Calculated properties

| crystal | symmetry | system | method | remark | result |
|---|---|---|---|---|---|
| GeSi11 | Cm | +3.6% biaxial strain in the (001) plane, other dimensions held | PBE | doubtful | energy relative to the unstrained cell 32.75 meV/atom |
| HgZn<sub>4</sub>S<sub>3</sub>Se<sub>2</sub> | Cm | +2% equibiaxial strain in (0001) | PBEsol | - | energy relative to the unstrained cell 6.082 meV/atom; mean in-plane stress, positive in tension 2.303 GPa |
| Pb<sub>2</sub>SnSeTe<sub>2</sub> | Imm2 | +1.6% equibiaxial strain in (010) | PBEsol | - | energy relative to the unstrained cell 5.633 meV/atom; mean in-plane stress, positive in tension 1.729 GPa |
| TiPtSi | Pnma | +3% equibiaxial strain in (001) | MACE-MPA-0 (machine-learned potential) | - | energy relative to the unstrained cell 22.09 meV/atom; mean in-plane stress, positive in tension 7.335 GPa |
| Ge<sub>2</sub>Bi<sub>2</sub>Te<sub>5</sub> | R3m | -1% equibiaxial strain in (0001) | rev-vdW-DF2 | - | energy relative to the unstrained cell 1.525 meV/atom; mean in-plane stress, positive in tension -0.743 GPa |
| Mg<sub>2</sub>Zn<sub>3</sub>O<sub>5</sub> | Imm2 | -3% equibiaxial strain in (010) | SevenNet-0 (machine-learned potential) | - | energy relative to the unstrained cell 14.47 meV/atom; mean in-plane stress, positive in tension -6.192 GPa |
| h-BN | P63/mmc | -2.4% biaxial strain in the (0001) plane | rev-vdW-DF2 | - | energy relative to the unstrained cell 37.42 meV/atom; mean in-plane stress, positive in tension -29.32 GPa |
| BaFe<sub>2</sub>HfO<sub>6</sub> | R3 | -1.2% equibiaxial strain in (0001) | PET-OMat-S+D3(BJ) (machine-learned potential) | - | energy relative to the unstrained cell 3.572 meV/atom; mean in-plane stress, positive in tension -3.853 GPa |
| Li<sub>3</sub>Fe<sub>3</sub>TeO<sub>8</sub> | R-3m | -0.8% [0001] uniaxial strain | CHGNet 0.3.0 (machine-learned potential) | - | energy relative to the unstrained cell 0.161 meV/atom; uniaxial stress, positive in tension -0.629 GPa |
| Li<sub>2</sub>IrO<sub>3</sub> | C2/m | +1% [001] uniaxial strain | SevenNet-0 (machine-learned potential) | - | energy relative to the unstrained cell 0.188 meV/atom; uniaxial stress, positive in tension 0.454 GPa |
| Y<sub>6</sub>InGaN<sub>8</sub> | C2/m | +0.8% [010] uniaxial strain | MACE-MPA-0 (machine-learned potential) | - | energy relative to the unstrained cell 0.479 meV/atom; uniaxial stress, positive in tension 1.379 GPa |
| HfSn2 | P6222 | -1.2% biaxial strain in the (0001) plane | PET-OMat-S (machine-learned potential) | - | energy relative to the unstrained cell 3.330 meV/atom; mean in-plane stress, positive in tension -2.019 GPa |
| wurtzite InN | P63mc | -2.25% biaxial strain in the (0001) plane, other dimensions held | PBE | - | energy relative to the unstrained cell 15.52 meV/atom; mean in-plane stress, positive in tension -7.151 GPa |
| wurtzite GaN | - | uniaxial ε_[0001] = -1.5%, ε<sub>⊥</sub> = 0 | Tersoff (force field) | - | energy relative to the unstrained cell 3.091 meV/atom; uniaxial stress, positive in tension -5.837 GPa |
| zincblende CdTe | - | uniaxial ε_[001] = +3.6%, ε<sub>⊥</sub> = 0 | rSCAN | - | energy relative to the unstrained cell 6.486 meV/atom; uniaxial stress, positive in tension 1.786 GPa |
| Pb<sub>3</sub>Se<sub>2</sub>Te | P-3m1 | +1.5% equibiaxial strain in (0001) | GFN1-xTB (tight binding) | - | energy relative to the unstrained cell 3.128 meV/atom; mean in-plane stress, positive in tension 1.234 GPa |
| YLuO3 | P3m1 | +1.2% biaxial strain in the (0001) plane | PBE | - | energy relative to the unstrained cell 3.199 meV/atom; mean in-plane stress, positive in tension 3.365 GPa |
| ScSbSe2Te | - | sheet, +1% biaxial strain in its plane | RPBE | - | energy relative to the unstrained cell 1.381 meV/atom; mean in-plane stress, positive in tension 0.834 N/m |
| cubic La2O3 | Ia-3 | +0.8% biaxial strain in the (111) plane | PET-MAD-S 1.6 (machine-learned potential) | - | energy relative to the unstrained cell 1.183 meV/atom; mean in-plane stress, positive in tension 1.315 GPa |
| W2GeSi3 | Cm | -1% uniaxial strain along [001] | r2SCAN | - | energy relative to the unstrained cell 1.680 meV/atom; uniaxial stress, positive in tension -3.906 GPa |
| Sn<sub>2</sub>Ge<sub>3</sub>SiN<sub>8</sub> | Cm | +1.2% [001] uniaxial strain | PET-OMAD-S (machine-learned potential) | - | energy relative to the unstrained cell 1.659 meV/atom; uniaxial stress, positive in tension 4.001 GPa |
| AlGa<sub>3</sub>O<sub>6</sub> | Cm | +1.5% (001) biaxial strain, out-of-plane dimension fixed | GFN1-xTB (tight binding) | - | energy relative to the unstrained cell 4.396 meV/atom; mean in-plane stress, positive in tension 4.117 GPa |
| SiGe3 | P-4m2 | -1% biaxial strain in the (001) plane | HSE06 | doubtful: it includes the strain energy of another functional's geometry | energy relative to the unstrained cell 4.746 meV/atom |
| Sc<sub>3</sub>Al<sub>2</sub>N<sub>5</sub> | R-3m | -4.5% (0001) biaxial strain, out-of-plane dimension fixed | PET-OMat-S (machine-learned potential) | - | energy relative to the unstrained cell 78.69 meV/atom; mean in-plane stress, positive in tension -29.91 GPa |